Computed values

formula	case	method	remark	mean Br-Rh ICOHP for added Br bonded to 1 Rh [eV]	average covalent bond order ICOBI between Br and Rh for newly added Br bonded to 1 Rh
initially unpassivated rhodium (111) surface with bromine adsorbed to an areal density of 16.1 atoms/nm²	in-plane supercell area: 0.75 nm2	r2SCAN+rVV10	a rebuilt layer, which a real surface needn't reach; from a provisional projection; r2SCAN+rVV10's magnetism here may be an artefact	-2.84	0.59